First-principles data

Q: What does DFT-r2SCAN give for a substitutional cadmium impurity at the gallium site (next to 1 Ga and 3 Te) in a sheet of Ga₂TeS (1 in 18)?
A: The energy of substitution is 0.93 eV.

Q: What does DFT-r2SCAN give for Co5Al (P-62m)?
A: The magnetic moment per atom is 1.42 μB/atom.